crystal, space group, case, expt., method, total magnetic moment per atom [Bohr magnetons per atom]
full-Heusler Co2GaMn (1 1 0), -, slab thickness = 6.0 Å, -, PBEsol, 1.17
IrNi3, R-3m, "(11-20) surface, 5.2 Å film", -, r2SCAN+rVV10, 0.85
Co3Fe3Ge3LiSi, "R3m, #160", -, -, WC, 0.54
Br6FeRu, "R3, #146", "freestanding sheet, number of layers: 2", -, rev-vdW-DF2, 0.62
D019 Fe3Ge (0001), "P63/mmc, #194", slab thickness = 8.3 Å, -, PW91, 1.60
B2 CoFe, -, -, saturation moment per atom = 2.4 μB (nearly complete atomic order), PBEsol, 2.24
Ni2Au, C2/m, "(100) surface, 19.6 Å film", -, LDA, 0.37
dhcp Co (0001), -, slab thickness = 13.9 Å, -, LDA, 1.57
CoF2 (1 0 0), "P42/mnm, #136", slab thickness = 11.5 Å, -, PBE+U, 1.00
CaSb2, -, "(010) thin film, thickness ~9 Å, Eu replacing the outermost Ca atoms", -, HSE03, 1.15
MgZn2O3, -, "(010) film, about 15 Å thick ({110} on the underlying cubic axes), with Cu for the outermost Zn", -, r2SCAN, 0.11
Ag, -, "(111) thin film, thickness ~7 Å, Fe replacing the outermost Ag atoms", -, WC, 2.10